Computed values

Q: What does r2SCAN+rVV10 give for yttrium antimonide (100) [Fm-3m] on a platinum silicide (011) [Pnma] substrate?
A: The work of separation is 1.39 J/m², the shortest distance across is 2.53 Å and the contact potential is -0.948 eV.

Q: What does r2SCAN+rVV10 give for I-42d CuAlS2(110) on Fm-3m CaF2(110)?
A: The work of separation is 1.03 J/m², the shortest distance across is 1.75 Å and the interface dipole is 2.44 eV.

Task: estimate the r2SCAN+rVV10 result for Mg4Ta2O9(0001) [P-3c1] on a boron nitride (111)A [F-43m] substrate, fit 2.
Answer: work of separation 2.55 J/m², shortest distance across 1.56 Å and interface dipole -1.59 eV

Task: estimate the r2SCAN+rVV10 result for Ba2Nb5O9(001) [P4/mmm] on a K2MgH4(001) [I4/mmm] substrate (remark: this method failed a lab check: work of separation).
Answer: work of separation 1.68 J/m²